Computed values

cubic PbSi5N8 (F-43m, #216) by GLLB-SC (remark: doubtful) -> hole effective mass (harmonic mean over directions) 1.038 mₑ
Ga2AlP2As (P3m1) by PBEsol+D3(BJ) -> hole effective mass (harmonic mean over directions) 0.200 mₑ